formula	space group	case	method	remark	result
cubic Sc2O3	-	N incorporated on the O sublattice next to N incorporated on the O sublattice, lowest-energy structure taken separately for each charge	DFT (r2SCAN)	the supercell may bias an open shell's anisotropy; not checked against measurements	minimum dE_f/dε over defect orientations for biaxial tensile strain in the (001) plane, q = +3, EF at the VBM -199 meV/%; upper bound over defect orientations of the formation energy change per unit tensile biaxial strain in the (001) plane, charge +3, Fermi level at VBM -71 meV/%; minimum ∂E_form/∂ε over orientations, uniaxial tension along [110] with lateral relaxation, charge state +3, Fermi level at Ev -81 meV/%; strain coefficient of the formation energy (tension positive) for uniaxial loading along [110] with free lateral relaxation, most positive over orientations, charge +3, Fermi level at EV 18 meV/%
α-Al2O3	R-3c, no. 167	La incorporated on the Al sublattice, lowest-energy structure taken separately for each charge	HSEsol	the supercell may bias an open shell's anisotropy; not checked against measurements	∂E^f/∂ε_biax, (001) plane, tensile ε > 0, q = +1, EF = VBM -480 meV/%; minimum ∂E_form/∂ε over orientations, uniaxial tension along [100] with lateral relaxation, charge state +1, Fermi level at Ev -199 meV/%; strain coefficient of the formation energy (tension positive) for uniaxial loading along [100] with free lateral relaxation, most positive over orientations, charge +1, Fermi level at EV -148 meV/%
β-Ga2O3	C2/m, no. 12	Zr incorporated on the Ga sublattice next to a Ga vacancy, lowest-energy structure taken separately for each charge	DFT (r2SCAN)	the supercell may bias an open shell's anisotropy; not checked against measurements	slope of the defect formation energy versus biaxial strain in the (001) plane (tensile positive) for charge state 0 -37 meV/%; strain derivative of the defect formation energy under uniaxial tension along [100], charge state 0 -33 meV/%
cubic Y2O3	Ia-3	Hf on Y's site next to N on O's site, in its lowest form at each charge	DFT (r2SCAN)	the supercell may bias an open shell's anisotropy; unreliable, as a carrier is only weakly bound; not checked against measurements	minimum dE_f/dε over defect orientations for biaxial tensile strain in the (001) plane, q = -1, EF at the VBM 18 meV/%; upper bound over defect orientations of the formation energy change per unit tensile biaxial strain in the (001) plane, charge -1, Fermi level at VBM 30 meV/%; minimum ∂E_form/∂ε over orientations, uniaxial tension along [110] with lateral relaxation, charge state -1, Fermi level at Ev -7 meV/%; strain coefficient of the formation energy (tension positive) for uniaxial loading along [110] with free lateral relaxation, most positive over orientations, charge -1, Fermi level at EV 30 meV/%
monoclinic ZrO2	P21/c, no. 14	Cl incorporated on the O sublattice next to Y incorporated on the Zr sublattice, lowest-energy structure taken separately for each charge	DFT (r2SCAN)	the supercell may bias an open shell's anisotropy; unreliable, as a carrier is only weakly bound; not checked against measurements	∂E^f/∂ε_biax, (001) plane, tensile ε > 0, q = -1, EF = VBM -368 meV/%; dE_f/dε (uniaxial stress ∥ [100], tensile ε > 0, q = -1, EF = E_VBM) -83 meV/%
bixbyite In2O3	Ia-3, no. 206	Mg incorporated on the In sublattice next to N incorporated on the O sublattice, lowest-energy structure taken separately for each charge	DD-r2SCAN	the supercell may bias an open shell's anisotropy; not checked against measurements	minimum dE_f/dε over defect orientations for biaxial tensile strain in the (001) plane, q = +2, EF at the VBM -79 meV/%; upper bound over defect orientations of the formation energy change per unit tensile biaxial strain in the (001) plane, charge +2, Fermi level at VBM 13 meV/%; minimum ∂E_form/∂ε over orientations, uniaxial tension along [110] with lateral relaxation, charge state +2, Fermi level at Ev -34 meV/%; strain coefficient of the formation energy (tension positive) for uniaxial loading along [110] with free lateral relaxation, most positive over orientations, charge +2, Fermi level at EV 29 meV/%
zircon-type HfSiO4	-	F incorporated on the O sublattice next to Ti incorporated on the Hf sublattice, lowest-energy structure taken separately for each charge	hybrid DFT (HSE06)	the supercell may bias an open shell's anisotropy; not checked against measurements	slope of the defect formation energy versus biaxial strain in the (001) plane (tensile positive) for charge state 0 26 meV/%; strain sensitivity of the defect formation energy under [100] uniaxial tensile stress, signed minimum over orientations (q = 0) -26 meV/%; rate of change of the formation energy with uniaxial-stress tensile strain along [100], q = 0, highest value over orientations 51 meV/%
HfZrO4	Pc	F on O's site next to Ti on Hf's site, an ordered alloy, in its lowest form at each charge	DFT (r2SCAN)	the supercell may bias an open shell's anisotropy; not checked against measurements	slope of the defect formation energy versus biaxial strain in the (001) plane (tensile positive) for charge state 0 36 meV/%; strain derivative of the defect formation energy under uniaxial tension along [100], charge state 0 14 meV/%
ZrSiO4	I41/amd	La on Zr's site next to Y on Zr's site, in its lowest form at each charge	hybrid DFT (HSE06)	the supercell may bias an open shell's anisotropy; not checked against measurements	slope of the defect formation energy versus biaxial strain in the (001) plane (tensile positive) for charge state 0 -392 meV/%; strain sensitivity of the defect formation energy under [100] uniaxial tensile stress, signed minimum over orientations (q = 0) -188 meV/%; rate of change of the formation energy with uniaxial-stress tensile strain along [100], q = 0, highest value over orientations -186 meV/%
B1 MgO	-	Li incorporated on the Mg sublattice next to Li incorporated on the Mg sublattice, lowest-energy structure taken separately for each charge	DD-r2SCAN	the supercell may bias an open shell's anisotropy; not checked against measurements	minimum dE_f/dε over defect orientations for biaxial tensile strain in the (001) plane, charge state 0 -53 meV/%; max. slope of formation energy vs. (001) biaxial tensile strain across orientational variants of the defect, charge 0 -11 meV/%; strain sensitivity of the defect formation energy under [110] uniaxial tensile stress, signed minimum over orientations (q = 0) -78 meV/%; rate of change of the formation energy with uniaxial-stress tensile strain along [110], q = 0, highest value over orientations 28 meV/%
low quartz (SiO2)	-	Al incorporated on the Si sublattice next to N incorporated on the O sublattice, lowest-energy structure taken separately for each charge	DFT (r2SCAN)	the supercell may bias an open shell's anisotropy; not checked against measurements	slope of the defect formation energy versus biaxial strain in the (001) plane (tensile positive) for charge state 0 -65 meV/%; strain sensitivity of the defect formation energy under [100] uniaxial tensile stress, signed minimum over orientations (q = 0) -51 meV/%; rate of change of the formation energy with uniaxial-stress tensile strain along [100], q = 0, highest value over orientations 3 meV/%
rhombohedral AlLaO3	-	Ca incorporated on the La sublattice next to N incorporated on the O sublattice, lowest-energy structure taken separately for each charge	DD-r2SCAN	rough, as the host's stress is far from linear; the supercell may bias an open shell's anisotropy; depends on the cell's size; not checked against measurements	∂E^f/∂ε_biax, (001) plane, tensile ε > 0, q = +3, EF = VBM -108 meV/%; minimum ∂E_form/∂ε over orientations, uniaxial tension along [100] with lateral relaxation, charge state +3, Fermi level at Ev -68 meV/%; strain coefficient of the formation energy (tension positive) for uniaxial loading along [100] with free lateral relaxation, most positive over orientations, charge +3, Fermi level at EV 19 meV/%
m-HfO2	-	Ba incorporated on the Hf sublattice next to N incorporated on the O sublattice, lowest-energy structure taken separately for each charge	DD-r2SCAN	the supercell may bias an open shell's anisotropy; not checked against measurements	∂E^f/∂ε_biax, (001) plane, tensile ε > 0, q = +2, EF = VBM -319 meV/%; dE_f/dε (uniaxial stress ∥ [100], tensile ε > 0, q = +2, EF = E_VBM) -63 meV/%
rutile SnO2	P42/mnm	In on Sn's site next to Sb on Sn's site, in its lowest form at each charge	DD-r2SCAN	the supercell may bias an open shell's anisotropy; not checked against measurements	∂E^f/∂ε_biax, (001) plane, tensile ε > 0, q = +1, EF = VBM -26 meV/%; dE_f/dε (uniaxial stress ∥ [100], tensile ε > 0, q = +1, EF = E_VBM) -5 meV/%
rutile GeO2	P42/mnm, no. 136	Pd incorporated on the Ge sublattice, lowest-energy structure taken separately for each charge	DD-r2SCAN	the supercell may bias an open shell's anisotropy; not checked against measurements	∂E^f/∂ε_biax, (001) plane, tensile ε > 0, q = -1, EF = VBM -153 meV/%; dE_f/dε (uniaxial stress ∥ [100], tensile ε > 0, q = -1, EF = E_VBM) -40 meV/%
β-Si3N4	-	P incorporated on the Si sublattice next to Ti incorporated on the Si sublattice, lowest-energy structure taken separately for each charge	hybrid DFT (HSE06)	the supercell may bias an open shell's anisotropy; not checked against measurements	slope of the defect formation energy versus biaxial strain in the (001) plane (tensile positive) for charge state 0 -66 meV/%; strain sensitivity of the defect formation energy under [100] uniaxial tensile stress, signed minimum over orientations (q = 0) -57 meV/%; rate of change of the formation energy with uniaxial-stress tensile strain along [100], q = 0, highest value over orientations 14 meV/%
cubic CaF2	Fm-3m, no. 225	F interstitial next to a F interstitial, lowest-energy structure taken separately for each charge	DFT (r2SCAN)	the supercell may bias an open shell's anisotropy; not checked against measurements	minimum dE_f/dε over defect orientations for biaxial tensile strain in the (001) plane, charge state 0 -131 meV/%; max. slope of formation energy vs. (001) biaxial tensile strain across orientational variants of the defect, charge 0 -98 meV/%; strain sensitivity of the defect formation energy under [110] uniaxial tensile stress, signed minimum over orientations (q = 0) -57 meV/%; rate of change of the formation energy with uniaxial-stress tensile strain along [110], q = 0, highest value over orientations -12 meV/%